Computed values

Compound  Space group  Method  Remark  Computed E_gap [eV]
ZrTiCl5F  I4mm  vdW-DF-C09  not the ground state  0.00
Cr4Te3Se5  R3  LDA+SOC  -  0.00